DFT results

Q: What does DFT (r2SCAN) give for the V_La⁰ defect in LaB4C2 (P4/mmm) (28-atom supercell)?
A: The DOS near E_F (about ±0.4 eV) is 0.226 states/eV per atom.

Task: estimate the vdW-DF-C09 result for R8 Ge (R-3).
Answer: DOS near E_F (about ±0.4 eV) 0.128 states/eV per atom

Q: What does DFT-PBE give for the Mo_Ti defect in Ru2NbTi (Fm-3m) (Mo doping level: 25%) (remark: doubtful)?
A: The DOS near E_F (about ±0.4 eV) is 1.055 states/eV per atom.

Q: What does RPBE give for NbTiBa2O6 (P4/mmm)?
A: The DOS near E_F (about ±0.4 eV) is 0.218 states/eV per atom.

Task: estimate the DFT (LDA) result for NbO (niobium monoxide) (Pm-3m).
Answer: DOS near E_F (about ±0.4 eV) 0.421 states/eV per atom

Q: What does DFT (LDA) give for TaMoS4 (P-6m2)?
A: The DOS near E_F (about ±0.4 eV) is 0.333 states/eV per atom.

Task: estimate the DFT (r2SCAN) result for NbTaP2 (Imm2).
Answer: DOS near E_F (about ±0.4 eV) 0.211 states/eV per atom

Q: What does DFT-PBEsol give for the V_Sn⁰ defect (next to 4 Au and 2 Cu) in Sn6CuAu5 (C2/m) (36-atom supercell)?
A: The DOS near E_F (about ±0.4 eV) is 0.389 states/eV per atom.

Task: estimate the DFT (r2SCAN) result for a neutral Si interstitial in Zr2CSi (Pmc21) (32-atom cell).
Answer: DOS near E_F (about ±0.4 eV) 0.349 states/eV per atom

Task: estimate the PBE+D3(BJ) result for NbScS2Se2 (P3m1) (remark: doubtful).
Answer: DOS near E_F (about ±0.4 eV) 0.736 states/eV per atom

Task: estimate the DFT (r2SCAN) result for In substituting for Si in alpha-ThSi2-type LaSi2 (I41/amd) (1 in 20).
Answer: DOS near E_F (about ±0.4 eV) 0.440 states/eV per atom

Task: estimate the DFT-PBEsol result for ReHfSi (P-62m).
Answer: DOS near E_F (about ±0.4 eV) 0.293 states/eV per atom